WN (Pm3̄m, #221), B at a vacancy trap on the W sublattice by r2SCAN (remark: not checked against measurements) => log10 of the vacancies per host atom needed to trap half of the B (100 °C) -13.8, log10 of the vacancies per host atom needed to trap half of the B (400 °C) -8.4, log10 of the vacancies per host atom needed to trap half of the B (800 °C) -5.9